First-principles data

Task: estimate the DFT-LDA result for Nb2Ta2CN3 [P3m1].
Answer: density of states within about 0.2 eV of the Fermi level 0.532 states/eV per atom

Task: estimate the DFT-LDA result for Mg2Cd2HgSeTe4 [Cm] (remark: doubtful: it includes the strain energy of another functional's geometry).
Answer: formation energy -0.52 eV/atom